Calculations on CaCoSb2 (space group P4/nmm) (at 2 GPa) with DFT (r2SCAN) (remark: doubtful) yield a volume of 22.6 Å³ per atom.
Calculations on D022-type Ni₃Al with SevenNet-0 (machine-learned potential) yield a volume of 11.3 Å³ per atom.